Calculated properties

* Rb2BaSiSe4 (I-42m): PBEsol wavenumber of the lowest-lying optical phonon at the Brillouin zone centre (negative if imaginary) -29.58 cm⁻¹
* CaLaGaPb (Amm2): HSE06 wavenumber of the lowest-lying optical phonon at the Brillouin zone centre (negative if imaginary) 66.69 cm⁻¹